First-principles data

Crystal	Symmetry	experiment	Functional	Remark	Result
Ag2F(10-10) on SnF4(001)	-	-	r2SCAN+rVV10	this method failed a lab check: work of separation	work of separation 0.419 J m-2
MgAg(110) on CdF2(111)	-	-	r2SCAN+rVV10	this method failed a lab check: work of separation	work of separation 1.45 J m-2
TaVC	P3m1, No. 156	-	r²SCAN	-	K_0 250 GPa
film of NaBr(110) on AgInSe2(110)	-	-	r2SCAN+rVV10 with HSE06 band edges	-	E_v(film) - E_v(substrate) -1.96 eV; E_c(film) - E_c(substrate) 2.50 eV
film of MgCl2(0001) on BaMg2Bi2(0001)	-	-	r2SCAN+rVV10 with HSE06 band edges	-	E_v(film) - E_v(substrate) -5.82 eV; E_c(film) - E_c(substrate) 0.615 eV
Ta2GaC(0001) on InGaP2(112) [zincblende (110)]	-	-	r2SCAN+rVV10	-	shortest film–substrate distance 2.42 Å; interface dipole (ID) 0.684 eV
I4/mmm NbGa3(101) on Fm-3m CaO(100), fit 2	-	-	r2SCAN+rVV10	-	shortest film–substrate distance 1.90 Å; interface dipole (ID) 2.28 eV
NiSi2(111) on BAs(111)B, fit 2	-	-	r2SCAN+rVV10	this method failed a lab check: work of separation	work of separation 1.85 J m-2
Ta2C(0001) contact to hexagonal GaN(0001)B, fit 3	-	-	r2SCAN+rVV10 with HSE06 band edges	this method failed a lab check: a barrier's change between two metals on one substrate	E_c − E_F at the interface 0.168 eV; E_F − E_v at the interface 3.03 eV
ZnO/Mg0.1875Zn0.8125O on Cd0.25Zn0.75O(0001)	-	-	HSE06 + SOC	-	E_c(second layer) - E_c(first layer) 0.258 eV; calculated E_g(first layer) 2.47 eV; calculated E_g(second layer) 2.87 eV
magnesium aluminum oxide spinel	Fd-3m, No. 227	bulk modulus 197.9 GPa (spinel, 298 K, adiabatic, from single-crystal constants)	r²SCAN	-	K_0 201 GPa
AlSb(111)B on MgAl2C2(0001)	-	-	r2SCAN+rVV10	-	work of separation 1.06 J m-2; shortest film–substrate distance 2.12 Å; interface dipole (ID) 1.54 eV